First-principles data

orthorhombic TaW2B (space group Cmcm, no. 63), (061) face by DFT (r2SCAN) → work function φ 5.02 eV
cubic LiPdAg6 (space group Fm-3m, no. 225), (110) face by DFT (r2SCAN) → work function φ 4.12 eV
trigonal Fe7Ru2Si9 (space group P-3m1, no. 164), (11-20) face, NSP calculation by DFT (r2SCAN) → work function φ 4.96 eV
tetragonal NdBiTe (space group P4/nmm, no. 129), (110) face by r²SCAN+rVV10 → work function φ 4.04 eV
tetragonal CrB (space group I41/amd), (114) surface, no spin by DFT (PBEsol) → work function φ 4.78 eV [experimental value: CrB (Cmcm): work function = 3.03 eV (298 K)]
epsilon-Cu3Sn (space group Pmmn), (010) surface by DFT (r2SCAN) → work function φ 4.66 eV
tetragonal WRe (space group P4/nmm, no. 129), (111) face by DFT (PBEsol) → work function φ 4.44 eV
rhombohedral Ti3B2N2 (space group R-3m, no. 166), (10-17) face by DFT (r2SCAN) → work function φ 3.52 eV
LiHg2 (space group P6222), (11-24) surface by DFT (r2SCAN) → work function φ 3.71 eV
cubic PdSbAs (space group P213, no. 198), (100) face by DFT (r2SCAN) → work function φ 4.75 eV
triclinic RuP (space group P-1, no. 2), (11-1) face by DFT (r2SCAN) → work function φ 5.18 eV
hexagonal Nd5Bi3 (space group P63/mcm, no. 193), (11-22) face by r²SCAN+rVV10 → work function φ 3.10 eV
rhombohedral Sc5Ta2B12 (space group R-3m, no. 166), (0001) face by DFT (r2SCAN) → work function φ 4.03 eV
rhombohedral Cu2GaO4 (space group R-3m, no. 166), (10-11) face by DFT (r2SCAN) → work function φ 5.71 eV
orthorhombic ordered SnSb0.5As1.5 (space group Immm, no. 71), (103) face by DFT-LDA → work function φ 4.42 eV
tetragonal BiSc4Si2O4 (space group I4/mmm, no. 139), (103) face by DFT (r2SCAN) → work function φ 4.12 eV
tetragonal MgPdAs (space group I4/mmm, no. 139), (114) face by DFT (PBEsol) → work function φ 4.26 eV
4H-BaRuO3, (11-22) face by DFT (r2SCAN) → work function φ 3.80 eV
CaPt2Be2 (space group I4/mmm), (116) surface by DFT (r2SCAN) → work function φ 3.63 eV
cubic YMnCu4 (space group F-43m, no. 216), (100) face by DFT (r2SCAN) → work function φ 4.07 eV
orthorhombic NaThSb2 (space group Pbcm, no. 57), (010) face by r²SCAN+rVV10 → work function φ 3.87 eV
tetragonal Pd6ZnBi (space group P4/mmm, no. 123), (111) face by DFT (r2SCAN) → work function φ 4.59 eV
ScCuAl4 (space group P4/mmm), (116) surface by DFT (r2SCAN) → work function φ 4.33 eV
cubic MnFeSi2 (space group Fm-3m, no. 225), (211) face by DFT (r2SCAN) → work function φ 4.57 eV
monoclinic Hf10CuGa2Sb5 (space group Cm, no. 8), (010) face by r²SCAN+rVV10 → work function φ 4.29 eV
Ba3Sc2IrO9 (space group P-3m1), (10-12) surface by DFT (r2SCAN) → work function φ 4.98 eV
orthorhombic ScTiB4 (space group Pmmm, no. 47), (111) face by DFT (r2SCAN) → work function φ 4.08 eV
ScZr4Os5 (space group P4/m), (100) surface by DFT (r2SCAN) → work function φ 3.64 eV
tetragonal ScSbSe (space group P4/nmm, no. 129), (102) face by DFT (r2SCAN) → work function φ 4.67 eV
orthorhombic PbP (space group Pmma, no. 51), (012) face by DFT (r2SCAN) → work function φ 4.18 eV
HfTa2Sb (space group P42/mmc), (001) surface by DFT (r2SCAN) → work function φ 4.13 eV
orthorhombic Fe2CoNi (space group Pmmm, no. 47), (103) face by DFT (r2SCAN) → work function φ 4.44 eV